First-principles data

abstraction reaction IrCl(CO)3 + SiH3 → Ir(CO)3 + SiH3Cl in the gas phase | ωB97X-D3(BJ) | Hirshfeld partial charge on the Ir atom of the first product: -0.07 e | r_Si–Cl (new bond in product 2): 2.05 Å | Mayer's bond order for the new silicon-chlorine bond in the second-listed product: 1.13 | Hirshfeld (stockholder) charge on the second product's Si atom: 0.34 e